compound & space group & case & functional & scalar surface stress ½ Tr f (positive if tensile) [N/m] \\
\hline
YRhGe & Pnma & (001) surface, ending in Y over Ge & r2SCAN & 1.6 \\